SnGeO4 (P2/c), temperature: 300, bands: hse06, carriers: electrons, doping: 19 by r²SCAN's bands fitted to HSE06's (with spin-orbit coupling) => Eg used (HSE06+SOC) 3.53 eV
GaZnLi (Pnma, No. 62) by r2SCAN => mass density 5.38 g/cm^3, cohesive energy per atom 2.18 eV/atom, DOS at the Fermi level 0.125 per eV per atom
Bi2Cu3La3Sb2 (I213, No. 199), temperature: 300, bands: hse06, carriers: holes, doping: 19 by phonons at Γ and the response to a field (r²SCAN+rVV10) => total (electronic + ionic) dielectric constant passed to AMSET 28.8, effective polar phonon energy 16 meV
SrSb2Te6Se4 (C2221, No. 20) by HSEsol => average volume per atom 32.5 Å3/atom